Computed values

r2SCAN+rVV10 run on orthorhombic lanthanum cuprate (La2CuO4) in Cmce finished: E_form = -2.9 eV/atom
DFT (PBE) run on tetragonal LaCeSb in I4/mmm finished: E_form = -0.9 eV/atom
r2SCAN+rVV10 run on orthorhombic lithium tellurate (Li2TeO4) in Cmmm finished: E_form = -1.7 eV/atom
DFT (r2SCAN) run on orthorhombic CsV2F6 in Imma finished: E_form = -3.3 eV/atom
r2SCAN+U run on CrF2 in Cmce finished: E_form = -2.7 eV/atom [observed: CrF2 (P21/c): formation enthalpy = -778 kJ/mol, or -2.69 eV/atom (298 K)]
DFT (r2SCAN) run on Cs2TlVF6 in Fm-3m finished: E_form = -3.0 eV/atom
DFT (r2SCAN) run on GdV2B6 in P6/mmm finished: E_form = -0.7 eV/atom
r2SCAN+rVV10 run on Cs2GeI4Br2 in I4/mmm finished: E_form = -1.0 eV/atom
hybrid DFT (HSE06) run on orthorhombic Hf4Ta2O13 in Ima2 finished: E_form = -3.3 eV/atom
r2SCAN+rVV10 run on rhombohedral Tl2PbTe2 in R-3m finished: E_form = -0.4 eV/atom
DFT (r2SCAN) run on orthorhombic trinickel boride (Ni3B) in Pnma finished: E_form = -0.2 eV/atom [observed: formation enthalpy = -88.9 kJ/mol, or -0.23 eV/atom (orthorhombic, 298 K)]
hybrid DFT (HSE06) run on quartz-type boron phosphate finished: E_form = -2.4 eV/atom